Formula	System	Method	Remark	Infrared intensity (per cell, field normal to the surface) [km/mol]
(101) surface of α-cristobalite SiO₂ with 4.9 Q³ silanols/nm²	band of the skeletal bend at CH bonded to two C and Ir (mixed with the skeletal bend at Ir bonded to four C and O; the 3rd highest in wavenumber of 4 such; one mode per cell) at the reacting site after the step O-H* + Ir(MeCp)(chd) → O-Ir(chd)* + MeCpH (chd = 1,3-cyclohexadiene), 1.6 nm² cell	GGA-PBEsol	not checked against measurements; the product may have lower forms	0.1